Calculations on ordered Mg₀.₂Hg₀.₈Se₀.₂Te₀.₈ (Imm2) with N12-SX yield a calculated electronic band gap of 0.25 eV.

Calculations on the (110) surface plane of RhCo₄Al₅ (P4/mmm) (thickness t = 8.1 Å) with DFT-HSE06 yield a calculated electronic band gap of 0.00 eV.